First-principles data

| compound | functional | remark | thermochemical threshold energy at 0 K [eV] |
|---|---|---|---|
| Ni(CO)(N$_{2}$)⁻ formation from gaseous Ni(CO)$_{2}$(N$_{2}$) by electron-induced dipolar dissociation with loss of CO⁺ | ωB97M-V//ωB97X-D3(BJ) | not checked against measurements; the double hybrid and the other functionals disagree | 15.12 |